Computed values

a single Ru adatom on Cu(111) with Mg in a quarter of its top layer by r2SCAN+rVV10 (remark: functionals disagree on its spin; the added element's arrangement is assumed) => shortest distance to an Cu atom at the transition state of the lowest-barrier hop 2.28 angstrom, height above the topmost atom of the clean surface at the saddle point of the lowest-barrier hop 1.27 angstrom, Bader charge at the saddle point for the most favorable hop -0.59 e, magnitude of the adatom's Hirshfeld magnetic moment (spin only) at the easiest hop's transition state 2.05 Bohr magnetons